crystal, symmetry, system, method, remark, result
TaPbS2, "P63/mmc, hexagonal", "substitutional bismuth on the lead site, site fraction 1/8", DFT-LDA, -, density of states within about 0.4 eV of the Fermi energy 0.283 states/eV per atom
NbW2MoSe8, Pmm2, -, GFN1-xTB (tight binding), -, density of states within about 0.4 eV of the Fermi energy 0.307 states/eV per atom
Hf2ZrTiN4, "P2/m, monoclinic", "substitutional oxygen on the nitrogen site (next to 3 Hf, 2 Ti and 1 Zr), with 25% oxygen", SCAN, -, density of states within about 0.4 eV of the Fermi energy 0.337 states/eV per atom
CaBe2Ge2, "P4/nmm, tetragonal", "substitutional hafnium on the calcium site, site fraction 1/8", GGA-PBEsol, -, density of states within about 0.4 eV of the Fermi energy 0.179 states/eV per atom
TaV2, "I41/amd, tetragonal", "ε_biaxial = -1.5%, strain plane (001)", r²SCAN, "doubtful: the average over energy may be far from the value at the Fermi level itself, and can even change the other way", density of states within about 0.4 eV of the Fermi energy 0.937 states/eV per atom
SrFe2As2, "I4/mmm, tetragonal", -, MS2, doubtful, density of states within about 0.4 eV of the Fermi energy 0.617 states/eV per atom
TiCo6Si2Ge4, "P-6m2, hexagonal", -, LDA (VWN), -, density of states within about 0.4 eV of the Fermi energy 0.735 states/eV per atom
ScZrGa2Ge2, "C2, monoclinic", "substitutional manganese on the scandium site, site fraction 1/6", r²SCAN, -, density of states within about 0.4 eV of the Fermi energy 0.415 states/eV per atom; degree of spin polarisation around EF 1.42 %; total spin moment per cell 3.28 μB; maximum spin magnetic moment on a single atom 3.753 μB
ReRuB4, "P-6m2, hexagonal", -, DFT-LDA, -, density of states within about 0.4 eV of the Fermi energy 0.203 states/eV per atom
hcp Pd, -, -, r²SCAN, -, density of states within about 0.4 eV of the Fermi energy 1.847 states/eV per atom
osbornite (TiN), -, "substitutional bismuth on the titanium site, site fraction 1/16", TPSS, -, density of states within about 0.4 eV of the Fermi energy 0.374 states/eV per atom
ordered Ge2.5Si0.5C, "R3m, rhombohedral", -, GGA-PBE, -, density of states within about 0.4 eV of the Fermi energy 0.114 states/eV per atom
Ge, "I41/amd, tetragonal", "neutral interstitial fluorine, (001)-oriented, in-plane biaxial strain of +1%, supercell size 32 atoms", GGA-PBEsol, doubtful, density of states within about 0.4 eV of the Fermi energy 0.113 states/eV per atom
B3N2P, "P3m1, trigonal", -, GFN1-xTB (tight binding), -, density of states within about 0.4 eV of the Fermi energy 0.000 states/eV per atom; isotropic shear modulus μ (Hill approximation) 221.1 GPa; VRH Young's modulus 519.6 GPa; C11 554.3 GPa; C12 89.72 GPa; C13 107.8 GPa
NbWS3Se, "P3m1, trigonal", "neutral sulfur vacancy defect (site 3 of 3), supercell size: 24 atoms", PBE+D3(BJ), -, density of states within about 0.4 eV of the Fermi energy 0.295 states/eV per atom
MoSi2C3, P3m1, "Sb substituting for Si (site 1 of 2), 12.5% Sb", GGA-PBEsol, -, density of states within about 0.4 eV of the Fermi energy 0.382 states/eV per atom